When a Zn atom (bonded to 4 O at 1.93 to 2.00 Å) in a-InGaZnO₄ cooled at a rate of 3 × 10¹² K/s (no defects, quench #4) is calculated with LAK on r2SCAN geometries (remark: such values missed their lab check; a learned potential made the glass), the ⁶⁷Zn quadrupolar coupling constant C_Q is -20.9 MHz.
When gaseous PbMe2 (name: dimethyllead) is calculated with B2GP-PLYP-D3(BJ)//ωB97X-D3(BJ) (remark: not checked against measurements), the IE_v is 8.00 eV, the IE_ad is 7.69 eV, the vertical electron affinity (VEA) is 0.54 eV, the EA_adiab is 0.63 eV and the VDE (anion) is 0.64 eV.
We ran DD-r2SCAN on the W_Ga defect in monoclinic Ga₂O₃ (6-coordinate Ga site, mean Ga–O bond length 2.00 Å, spin-only moments 0 μB (charge +3) and 1 μB (charge +2)) (remark: such values missed their lab check) and found that its emission bandwidth at 0 K for electron capture by a center of charge +3 is 0.57 eV.
When Li substituting for Ru at the I2 intrinsic stacking fault on (0001) in Ru [P6₃/mmc] is calculated with RPBE on r2SCAN geometries (remark: not checked against measurements; the reference site may not be converged), the E_seg at the site nearest the fault plane, negative for binding is -0.323 eV.